Computed values

r2SCAN+rVV10+SOC gives magnesium hexafluorosilicate (space group Fm-3m) (remark: doubtful) a hole mass (harmonic mean over directions) of 2.772 m_e. r2SCAN meta-GGA predicts that Hg2 Mg2 S1 Se1 Te2 (space group Amm2) has a hole mass (harmonic mean over directions) of 0.238 m_e. PBEsol+D3(BJ)-ATM gives Rb2SeCl4IBr (space group I4mm) (remark: doubtful) a hole mass (harmonic mean over directions) of 1.003 m_e. optB86b-vdW gives Ba2 S3 Sn1 (space group C2/c) a hole mass (harmonic mean over directions) of 0.871 m_e. r2SCAN meta-GGA gives BeHg3S4 (space group P-43m) a hole mass (harmonic mean over directions) of 0.885 m_e. DFT-LDA gives As1 Be2 K2 P1 (space group P-6m2) a hole mass (harmonic mean over directions) of 0.354 m_e. r2SCAN meta-GGA gives In2 S3 Sn1 Te2 (space group P1) (remark: doubtful) a hole mass (harmonic mean over directions) of 0.733 m_e. r2SCAN meta-GGA gives Al2 In1 Li3 Te6 (space group I-4) a hole mass (harmonic mean over directions) of 0.476 m_e. DFT (PBEsol) predicts that Cu2 O2 Sn1 (space group C2/c) has a hole mass (harmonic mean over directions) of 0.818 m_e, a shear modulus (Hill average) of 26.21 GPa, a Young's modulus (Hill average) of 69.98 GPa, a Poisson's ratio (Hill average) of 0.335 and a longitudinal speed of sound in a polycrystal of 3.925 km/s. r2SCAN+D4 gives Ga6 In1 P7 (space group R3m) a hole mass (harmonic mean over directions) of 0.337 m_e. rVV10 predicts that Ge1 Se1 Sn1 Te1 (space group Pmc2₁) has a hole mass (harmonic mean over directions) of 0.499 m_e, a shear modulus (Hill average) of 14.46 GPa, a Young's modulus (Hill average) of 36.57 GPa and a Poisson's ratio (Hill average) of 0.264. DFT (PBEsol) gives Cs1 Hg1 Li1 S2 (space group I-4m2) a hole mass (harmonic mean over directions) of 0.507 m_e, a shear modulus (Hill average) of 16.45 GPa, a Young's modulus (Hill average) of 41.29 GPa, an elastic constant C11 of 63.02 GPa and an elastic constant C12 of 11.12 GPa.